With r2SCAN, we obtain for K3HgF7 (Cm) an absolute local spin moment on Hg including SOC of 0.50 Bohr magnetons and a net spin magnetisation including spin-orbit coupling of 1.97 μB per formula unit.
Calculations on CmAsO4 (I41/a) with r2SCAN yield a Cm spin moment magnitude (with SOC) of 6.33 Bohr magnetons.
Calculations on Rb3La2UTe6 (C2/m) with r2SCAN+rVV10 yield an absolute local spin moment on U including SOC of 2.65 Bohr magnetons and a net spin magnetisation including spin-orbit coupling of 2.89 μB per formula unit.
Calculations on BaAlOsO6 (P312) with r2SCAN yield an absolute local spin moment on Os including SOC of 0.40 Bohr magnetons.
Calculations on VTe2 (R3m) with r2SCAN+rVV10 yield an absolute local spin moment on V including SOC of 1.24 Bohr magnetons.
With r2SCAN, we obtain for NbCoIr2 (Cmcm) an absolute local spin moment on Co including SOC of 1.41 Bohr magnetons.
Calculations on Cm2ReO5 (I4/m) with r2SCAN yield a Cm spin moment magnitude (with SOC) of 6.22 Bohr magnetons.
Calculations on LaTiSb2 (P4/nmm) with r2SCAN+rVV10 yield an absolute local spin moment on Ti including SOC of 0.98 Bohr magnetons.
Calculations on PbMnO3 (P2/c) with r2SCAN+U+rVV10 yield an absolute local spin moment on Mn including SOC of 2.80 Bohr magnetons and a net spin magnetisation including spin-orbit coupling of 3.00 μB per formula unit.
With r2SCAN, we obtain for MgPdIr2O6 (Cmmm) an absolute local spin moment on Ir including SOC of 0.29 Bohr magnetons and a net spin magnetisation including spin-orbit coupling of 1.21 μB per formula unit.
Calculations on NbNi4Ir (F-43m) with r2SCAN yield an absolute local spin moment on Ni including SOC of 0.42 Bohr magnetons, an absolute local spin moment on Ir including SOC of 0.27 Bohr magnetons and a net spin magnetisation including spin-orbit coupling of 1.67 μB per formula unit.
With r2SCAN, we obtain for Ca2MnPt3Si4 (P-4m2) an absolute local spin moment on Mn including SOC of 3.41 Bohr magnetons.